Simulation summary

Al (space group Fm-3m), [11-2]-oriented open step edge on the (111) face, mean for Al atoms coordinated by 9 atoms within 3.41 Å, non-reconstructed (465) vicinal with single-height steps separating terraces of width 14.2 Å by PBEsol → z − z_bulk (z along the outward normal of the vicinal surface) 0.03 Å, average relative bond-length change Δd/d_bulk -0.2 %
MgO (space group Fm-3m), germanium substituting for magnesium (Ge_Mg), charge 0, atom: Ge with 6 O at 2.23 to 2.24 Å, part of the defect by r2SCAN → ground-state Bader charge of Ge 1.22 e